Compound & Space group & System & Functional & Work function [eV] & expt. \\
\hline
rhombohedral Si3C & R3m & (11-20) surface, 9.9 Å slab & r2SCAN & 4.87 & - \\
body-centered cubic vanadium & - & (110) surface, 8.5 Å slab & PBE & 4.76 & V (bcc, Im-3m): work function = 4.3 eV (photoelectric emission) \\
hexagonal hafnium nitride & P63/mmc & (10-10) surface, 8.1 Å slab & LDA & 3.31 & HfN (Fm-3m): work function = 3.7 eV \\
silver & - & (111) surface, 7.2 Å slab & PBE & 4.59 & work function = 4.6 eV (single crystal, (111) face, UPS secondary electron cutoff) \\
rhombohedral SnSi4C3Ge2 & R3m & (11-20) surface, 7.0 Å slab & PBEsol & 4.60 & - \\
tetragonal NiZrP2 & P4/nmm & (100) surface, 5.4 Å slab & PBE & 4.34 & - \\
rhombohedral PtAu & R-3m & (10-10) surface, 5.7 Å slab & r2SCAN & 5.50 & - \\
orthorhombic Nb2AsP & Imm2 & (010) surface, 5.1 Å slab & PBE & 4.46 & - \\